DFT results

Crystal	Symmetry	Case	Method	Remark	Result
SnSeTe	Pnma	antimony atom occupying a tin lattice site, site fraction 1/8	BEEF-vdW	-	DOS within ~0.4 eV of EF 0.303 states/eV per atom
NbAu2	P6/mmm	cadmium atom occupying a gold lattice site, site fraction 1/18	r²SCAN	-	unit-cell parameter a 4.669 Å; c 2.750 Å; average bond length at the dopant site (11 nearest neighbors) 2.908 Å; atomic volume change ΔΩ/Ω0 0.554 %
Cr4GeSe8	F-43m	-	PBEsol+DMFT	-	maximum PM-phase persistent d-shell moment 3.180 Bohr magnetons; largest instantaneous d-electron local moment 3.410 Bohr magnetons
Ca2Mg2Cu	-	(11-20) film, about 8 Å thick (on the ordered crystal's own axes), with Ba for the outermost Ca	MS-PBEl	-	vacuum work function 2.6 eV
Ra2CaPtO6	Fm-3m	nitrogen atom occupying an oxygen lattice site, site fraction 1/24	r²SCAN+SOC	-	DOS within ~0.4 eV of EF 0.564 states/eV per atom
Ti2Pt9Zn	P4/mmm	-	HSE06	-	DOS within ~0.4 eV of EF 0.410 states/eV per atom
Hf5ScRu4Ni2	I4/mmm	-	MACE-MPA-0 (machine-learned potential)	-	isotropic aggregate VS 2.329 km s⁻¹; Debye temperature from elastic constants 303.8 K
Ca2Ni3As4	P4mm	phosphorus atom occupying an arsenic lattice site (5-fold site), site fraction 1/16	r²SCAN+SOC	doubtful: it includes the strain energy of another functional's geometry	substitution energy E_sub -0.4 eV